DFT results

With r2SCAN+rVV10, we obtain for CdIn6As4Se4 (F-43m) a volume of 29 Å³ per atom.
With r²SCAN, we obtain for Hf12 Li3 Mg1 N16 (Immm) a formation energy of -1.8 eV per atom.
Calculations on B1 Be8 C3 (Pm-3m) with r²SCAN yield a resistivity at 300 K of a square wire 8 nm wide in r2SCAN of 25.0 μΩ cm.
Calculations on Mg1 Po1 (P63mc) with r2SCAN+rVV10 yield a bulk modulus of 33 GPa.